{"compound": "dehydrated amorphous SiO2 with 1.4 free OH groups per nm² and strained, exposed Si atoms", "system": "PCl3 adsorbed, surface cell area 1.45 nm²", "method": "transition-state theory on r2SCAN+rVV10", "remark": "not checked against measurements; one patch of a glass that a learned potential made; the slab has a lower form", "activation energy of non-dissociative desorption at 250 °C (Arrhenius) [eV]": 0.48, "log10 of the frequency factor for molecular desorption in s⁻¹ at 250 °C": 16.1, "log10 of the molecular desorption rate constant in s⁻¹ at 150 °C": 10.3, "log10 of the molecular desorption rate constant in s⁻¹ at 250 °C": 11.4, "log10 of the molecular desorption rate constant in s⁻¹ at 350 °C": 12.1, "log10 of the molecular desorption rate constant in s⁻¹ at 450 °C": 12.6}
{"compound": "OH-terminated amorphous TiO2 (4.1 OH nm⁻²)", "system": "tetrakis(dimethylamido)hafnium adsorbed on a full inhibitor layer of ethanol (bound by EtOH + OH* → C2H5O* + H2O; 4.1 per nm²), surface cell area 1.46 nm²", "method": "transition-state theory on optB88-vdW//r2SCAN+rVV10", "remark": "not checked against measurements; one patch of a glass that a learned potential made; with estimated vibrations", "activation energy of non-dissociative desorption at 250 °C (Arrhenius) [eV]": 1.73, "log10 of the molecular desorption rate constant in s⁻¹ at 150 °C": 2.4, "log10 of the molecular desorption rate constant in s⁻¹ at 250 °C": 6.3, "log10 of the molecular desorption rate constant in s⁻¹ at 350 °C": 9.0}
{"compound": "clean C54-TiSi2(001) surface", "system": "tetrakis(ethylmethylamido)hafnium adsorbed, surface cell area 1.57 nm²", "method": "transition-state theory on optB88-vdW//r2SCAN+rVV10", "remark": "not checked against measurements; includes a rearrangement of the surface; the slab has a lower form", "activation energy of non-dissociative desorption at 250 °C (Arrhenius) [eV]": 3.07, "log10 of the molecular desorption rate constant in s⁻¹ at 150 °C": -13.4, "log10 of the molecular desorption rate constant in s⁻¹ at 250 °C": -6.4, "log10 of the molecular desorption rate constant in s⁻¹ at 350 °C": -1.7, "log10 of the molecular desorption rate constant in s⁻¹ at 450 °C": 1.7}
{"compound": "Cu(111) (clean surface)", "system": "acetylacetone (enol) adsorbed, surface cell area 0.88 nm²", "method": "transition-state theory on rev-vdW-DF2//r2SCAN+rVV10", "remark": "this method missed its lab check on desorption", "activation energy of non-dissociative desorption at 250 °C (Arrhenius) [eV]": 0.45, "log10 of the molecular desorption rate constant in s⁻¹ at 150 °C": 11.1, "log10 of the molecular desorption rate constant in s⁻¹ at 250 °C": 12.2, "log10 of the molecular desorption rate constant in s⁻¹ at 350 °C": 12.8}
{"compound": "bare TiN(100)", "system": "phenol adsorbed, 1.16 nm² cell", "method": "transition-state theory on r2SCAN+rVV10", "remark": "not checked against measurements", "activation energy of non-dissociative desorption at 250 °C (Arrhenius) [eV]": 1.04, "log10 of the frequency factor for molecular desorption in s⁻¹ at 250 °C": 17.3, "log10 of the molecular desorption rate constant in s⁻¹ at 150 °C": 4.9, "log10 of the molecular desorption rate constant in s⁻¹ at 250 °C": 7.3, "log10 of the molecular desorption rate constant in s⁻¹ at 350 °C": 8.9, "log10 of the molecular desorption rate constant in s⁻¹ at 450 °C": 10.0}
{"compound": "amorphous HfO2 with 6.7 OH per nm²", "system": "HfCl4 adsorbed on a full inhibitor layer of hexanethiol (bound by HexSH + OH* → C6H13S* + H2O; 4.2 per nm²), less one molecule per cell,, 1.19 nm² cell", "method": "transition-state theory on ωB97M-V//r2SCAN+rVV10", "remark": "not checked against measurements; one patch of a glass that a learned potential made; with estimated vibrations", "activation energy of non-dissociative desorption at 250 °C (Arrhenius) [eV]": 2.20, "log10 of the molecular desorption rate constant in s⁻¹ at 150 °C": -8.5, "log10 of the molecular desorption rate constant in s⁻¹ at 250 °C": -3.5, "log10 of the molecular desorption rate constant in s⁻¹ at 350 °C": -0.1}
{"compound": "W(110) (clean surface)", "system": "(cyclopentadienyl)tris(dimethylamido)hafnium adsorbed on a full inhibitor layer of 1,3-dimethylimidazol-2-ylidene (bound by IMe → C5H7N2* + ½ H2; 3.4 per nm²), less one molecule per cell,, surface cell area 1.48 nm²", "method": "transition-state theory on optB88-vdW//r2SCAN+rVV10", "remark": "not checked against measurements; its electronic state is in doubt; with estimated vibrations", "activation energy of non-dissociative desorption at 250 °C (Arrhenius) [eV]": 1.05, "log10 of the molecular desorption rate constant in s⁻¹ at 150 °C": 6.5, "log10 of the molecular desorption rate constant in s⁻¹ at 250 °C": 9.0, "log10 of the molecular desorption rate constant in s⁻¹ at 350 °C": 10.6}
{"compound": "Ru(0001) (clean surface)", "system": "bis(cyclopentadienyl)ruthenium adsorbed on a full inhibitor layer of bis(dimethylamino)dimethylsilane (bound by SiMe2(NMe2)2 → SiC6H17N2* + ½ H2; 1.9 per nm²), surface cell area 1.57 nm²", "method": "transition-state theory on r2SCAN+rVV10", "remark": "not checked against measurements; with estimated vibrations", "activation energy of non-dissociative desorption at 250 °C (Arrhenius) [eV]": 0.67, "log10 of the frequency factor for molecular desorption in s⁻¹ at 250 °C": 16.3, "log10 of the molecular desorption rate constant in s⁻¹ at 150 °C": 8.3, "log10 of the molecular desorption rate constant in s⁻¹ at 250 °C": 9.9, "log10 of the molecular desorption rate constant in s⁻¹ at 350 °C": 10.9}
{"compound": "OH-terminated amorphous Al2O3 (7.2 OH nm⁻²)", "system": "pinacolborane adsorbed, surface cell area 1.11 nm²", "method": "transition-state theory on rev-vdW-DF2//r2SCAN+rVV10", "remark": "not checked against measurements; includes a surface proton's move; one patch of a glass that a learned potential made; the slab has a lower form", "activation energy of non-dissociative desorption at 250 °C (Arrhenius) [eV]": 1.00, "log10 of the molecular desorption rate constant in s⁻¹ at 150 °C": 6.6, "log10 of the molecular desorption rate constant in s⁻¹ at 250 °C": 8.9, "log10 of the molecular desorption rate constant in s⁻¹ at 350 °C": 10.4, "log10 of the molecular desorption rate constant in s⁻¹ at 450 °C": 11.5}
{"compound": "β-Si3N4(0001) with 6.0 OH and 6.0 NH per nm²", "system": "bis(cyclopentadienyl)dihydridomolybdenum adsorbed, 1.50 nm² cell", "method": "transition-state theory on HSE06-D3(BJ)//r2SCAN+rVV10", "remark": "not checked against measurements; the slab has a lower form", "activation energy of non-dissociative desorption at 250 °C (Arrhenius) [eV]": 0.80, "log10 of the molecular desorption rate constant in s⁻¹ at 150 °C": 7.7, "log10 of the molecular desorption rate constant in s⁻¹ at 250 °C": 9.5, "log10 of the molecular desorption rate constant in s⁻¹ at 350 °C": 10.7, "log10 of the molecular desorption rate constant in s⁻¹ at 450 °C": 11.6}
{"compound": "Mo(110) (clean surface)", "system": "trimethylgallium adsorbed, surface cell area 1.12 nm²", "method": "transition-state theory on optB88-vdW//r2SCAN+rVV10", "remark": "not checked against measurements; a lower, reacted state exists", "activation energy of non-dissociative desorption at 250 °C (Arrhenius) [eV]": 1.57, "log10 of the molecular desorption rate constant in s⁻¹ at 150 °C": 0.5, "log10 of the molecular desorption rate constant in s⁻¹ at 250 °C": 4.1, "log10 of the molecular desorption rate constant in s⁻¹ at 350 °C": 6.5, "log10 of the molecular desorption rate constant in s⁻¹ at 450 °C": 8.2}